## PtAu5 [C2/m]
r2SCAN results
lowest bare plasma energy over all polarisations: 6.64 eV

## intermetallic Pd4Au3 [Immm, orthorhombic]
r2SCAN results
lowest bare plasma energy over all polarisations: 4.90 eV
lowest plasmon energy: 23.46 eV